At the r2SCAN level, an O atom (bonded to 2 Ga and 1 Zn; 3.50 Å from the defect) at interstitial H (charge +1; as a hydroxyl; nearest metals Ga at 2.3 Å, Zn at 2.3 Å, Ga at 2.4 Å, Ga at 2.5 Å and In at 2.8 Å) in amorphous In-Ga-Zn oxide (In:Ga:Zn = 1:4:1) (remark: not checked against measurements; a learned potential made the glass; without the cell's charged background, about 0.2 eV higher per unit of positive charge; with the core hole its sign may differ) shows an initial-state O 1s binding-energy shift (relative to its element's mean in the defect-free film) of -0.39 eV and an initial-state O 1s binding-energy shift (relative to the same atom without the defect) of 0.26 eV.
At the binary-encounter-Bethe (BEB) theory on G0W0 levels//ωB97X-D3(BJ) level, gaseous Ni(CO)3(SMe2) (name: tricarbonyl(dimethyl sulfide)nickel) (remark: not checked against measurements) shows a peak total electron-impact ionization cross section of 22.9 Å² and an electron energy at the peak of the ionization cross section of 90 eV.
At the PBEsol level, diffusion of Ag within the plane of the Σ3 (111)/[1-10] symmetric tilt GB of FCC Cu (remark: the same calculation in r2SCAN missed its lab check) shows a segregation energy from its most stable site in bulk Cu (negative if bound) of 0.00 eV.
At the PBEsol on HSE06 geometries level, cobalt replacing lanthanum in A-type La2O3 (charge -1, spin 3/2, about C3v symmetry, nucleus: O with 5 La at 2.41 to 2.82 Å, 3.55 Å from the atom with the most spin, mean of 3 alike) shows an isotropic ¹⁷O hyperfine coupling a of -0.38 MHz, an axial ¹⁷O hyperfine coupling b (A∥ = a + 2b) of -0.44 MHz, a quadrupole coupling eQVzz/h of ¹⁷O of 1.31 MHz and a net spin on the atom (in its Voronoi cell) of 0.005 electrons.
According to ωB97M-V//ωB97X-D3(BJ), YCl3 + HCOOH → Y(HCOO)Cl2 + HCl (gas-phase protonolysis) (remark: this method missed its lab check on activation energies; the saddle lies below the separated products) has an activation enthalpy at 298 K (from separated reactants, singlet path) of -77.1 kJ/mol.
At the RPBE on r2SCAN geometries level, vacancy-mediated indium diffusion in TiAlN2 in I4_1/amd, no. 141 (ordered alloy, substitutional on the N site, paired with a N vacancy) (remark: not checked against measurements; an upper bound; activation energies built on it missed their lab check) shows a migration barrier (along [010]) of 3.16 eV, a upper bound on the migration barrier (in all three dimensions) of 3.19 eV and a top of the highest hop in which the guest moves (above the lowest guest-vacancy pair) of 1.59 eV.
At the PBEsol on HSE06 geometries level, a hydrogen interstitial defect neighboring a silicon-on-hafnium antisite defect in zircon-type HfSiO4 (charge 0, spin 1/2, about C1 symmetry, nucleus: O with 1 Si at 1.61 Å and 1 Hf at 2.15 Å, 2.54 Å from the atom with the most spin) (remark: this charge is never the stable one) shows an isotropic ¹⁷O hyperfine coupling a of -75.5 MHz, an axial ¹⁷O hyperfine coupling b (A∥ = a + 2b) of -8.20 MHz and a net spin on the atom (in its Voronoi cell) of 0.064 electrons.
According to PBEsol on HSE06 geometries, osmium replacing tin in rutile SnO2 in P4_2/mnm, no. 136 (charge +3, spin 1/2, about D2h symmetry, nucleus: O with 3 Sn at 2.04 to 2.12 Å, 3.76 Å from the atom with the most spin, mean of 4 alike) has an isotropic ¹⁷O hyperfine coupling a of -11.5 MHz, an axial ¹⁷O hyperfine coupling b (A∥ = a + 2b) of -4.22 MHz, a quadrupole coupling eQVzz/h of ¹⁷O of 6.99 MHz and a net spin on the atom (in its Voronoi cell) of 0.026 electrons.